DFT results

DFT-LDA predicts that the (100) surface of TiNiSi2 (space group Pmn21) (9.5 Å film) has a density of states within about 0.2 eV of the Fermi level of 0.470 states/eV per atom.
In the lab, GaSe (phase not stated) shows a formation enthalpy of -161.2 kJ/mol. r²SCAN+D3(BJ) gives beta-gallium(II) selenide (remark: doubtful: it includes the strain energy of another functional's geometry) an energy of formation of -0.68 eV per atom.
PBE0@PBE predicts that ZnHgCd3Te5 (space group #8) has a calculated band gap of 1.86 eV.
DFT (PBEsol) gives the (010) surface of Au2Ag (space group Immm) (6.1 Å film) a mean distance to the nearest neighbour of 2.844 Å, a distance between the film's outermost nuclei of 4.035 Å and a shortest distance between two atoms of 2.837 Å.
PBE+D3(BJ) gives In2PN (space group #115) a volume of 20.5 Å³ per atom.
Experiment gives Au (fcc, Fm-3m) a mean surface energy of 1.4 J/m² (solid surface tension). DFT (PBE) gives a fcc gold(111) slab (11.8 Å thick film) (remark: doubtful: it includes the strain energy of another functional's geometry) a surface energy of 0.90 J/m².
DFT (PBE) predicts that a beta-gold monoselenide(010) slab (space group #12) (7.5 Å thick film) has a work function of 4.77 eV.
PBE+D3 gives a sheet of Ga2In2SSe3 (space group #8) (2 layers thick) (remark: doubtful) an electron affinity of 4.86 eV.